r2SCAN gives rhombohedral Ba₂Pt₆GeB (space group R-3m, rhombohedral) a states at the Fermi level of 0.24 per eV per atom.
r2SCAN gives orthorhombic Fe₂Rh (space group Cmmm, orthorhombic) an absorption of a small sphere in water (400 to 700 nm) of 11 μm²/μm³ and an absorption of a small sphere in water (700 to 1350 nm) of 4.7 μm²/μm³.
HSE06 gives BaYMn2O5 (space group P4/nmm) a theoretical least direct gap of 1.94 eV.
r²SCAN+U shifted to the HSE06 gap gives orthorhombic KCo₄(PO₄)₃ (space group Pnnm, orthorhombic) a refractive index at long wavelengths of 1.69, an electronic permittivity of 2.84, a refractive index at 589 nm of 1.70, a birefringence at long wavelengths of 0.018, a birefringence at 589 nm of 0.019 and a Abbe number of 53.
r²SCAN+rVV10 predicts that monoclinic KYb(C₂O₄)₂·4H₂O (space group C2/c, monoclinic) has a formation energy of -1.48 eV/atom.
r²SCAN+rVV10 gives monoclinic C₁₆H₂₀Cl₂N₄O₄ (space group C2, monoclinic) a formation energy of -0.35 eV/atom.
r2SCAN gives orthorhombic Ta₆NbAl (space group Cmmm, orthorhombic) a states at Fermi level with spin-orbit coupling of 1.04 per eV per atom and a cohesive energy with spin-orbit coupling of 6.95 eV/atom.
r²SCAN+rVV10 shifted to the HSE06 gap gives CsDySiS4 (space group P212121) a refractive index at long wavelengths of 2.14, an electronic permittivity of 4.58, a refractive index at 589 nm of 2.21, a birefringence at long wavelengths of 0.062, a birefringence at 589 nm of 0.075 and a Abbe number of 22.